crystal	symmetry	case	functional	remark	result
HfZrS3Se	Cm	two-dimensional crystal, 2 layers	PBE+D3(BJ)	-	average distance from each atom to its closest neighbor 2.564 angstrom; vertical height h between the lowest and highest atoms 8.962 angstrom; average interlayer distance d 5.870 angstrom
Fe2Co4Ni intermetallic	C2/m	(100) surface, 14.9 Å film	DFT (PBEsol)	-	average distance from each atom to its closest neighbor 2.421 angstrom; distance between the top and bottom atomic planes of the slab 14.01 angstrom; separation of the closest pair of atoms 2.384 angstrom
Ta3Ge2Si4	C222	(001) surface, 19.9 Å film	DFT (PBEsol)	-	average distance from each atom to its closest neighbor 2.561 angstrom; distance between the top and bottom atomic planes of the slab 17.94 angstrom; separation of the closest pair of atoms 2.526 angstrom
orthorhombic barium chloride (010) surface	-	4.7 Å film	DFT (PBEsol)	-	average distance from each atom to its closest neighbor 3.016 angstrom; distance between the top and bottom atomic planes of the slab 3.068 angstrom; separation of the closest pair of atoms 3.015 angstrom
indium aluminum phosphide (In2AlP3)	Imm2	(100) surface, 8.1 Å film	DFT (PBEsol)	-	average distance from each atom to its closest neighbor 2.410 angstrom; distance between the top and bottom atomic planes of the slab 6.599 angstrom; separation of the closest pair of atoms 2.330 angstrom
PdNiGeSi (100) surface	Pmn21	6.7 Å film	DFT (PBE)	-	average distance from each atom to its closest neighbor 2.335 angstrom; distance between the top and bottom atomic planes of the slab 5.000 angstrom; separation of the closest pair of atoms 2.216 angstrom
dhcp cobalt (0001) surface	P63/mmc	18.2 Å film	DFT (PBE)	-	average distance from each atom to its closest neighbor 2.457 angstrom; distance between the top and bottom atomic planes of the slab 16.13 angstrom; separation of the closest pair of atoms 2.431 angstrom
Nb2V2CN3 (010) surface	Cm	4.6 Å film	DFT (PBE)	-	average distance from each atom to its closest neighbor 2.004 angstrom; distance between the top and bottom atomic planes of the slab 3.104 angstrom; separation of the closest pair of atoms 1.923 angstrom
gallium aluminum arsenide (GaAl2As3)	Imm2	(100) surface, 10.2 Å film	DFT (PBE)	-	average distance from each atom to its closest neighbor 2.469 angstrom; distance between the top and bottom atomic planes of the slab 8.612 angstrom; separation of the closest pair of atoms 2.444 angstrom
magnesium zinc oxide (MgZnO2)	P3m1	(11-20) surface, 4.9 Å film	DFT (PBE)	-	average distance from each atom to its closest neighbor 1.926 angstrom; distance between the top and bottom atomic planes of the slab 3.324 angstrom; separation of the closest pair of atoms 1.886 angstrom
iron selenide	P4/nmm	two-dimensional crystal, 1 layer	rev-vdW-DF2	doubtful	average distance from each atom to its closest neighbor 2.300 angstrom; vertical height h between the lowest and highest atoms 2.816 angstrom; a-axis length 3.636 angstrom
tellurium	-	(10-11) slab, about 10 Å thick, with S for the outermost Te	DFT (PBEsol)	-	average distance from each atom to its closest neighbor 2.220 angstrom; vertical height h between the lowest and highest atoms 5.801 angstrom; nearest-neighbour distance from a substitution site to the rest of the slab 2.512 angstrom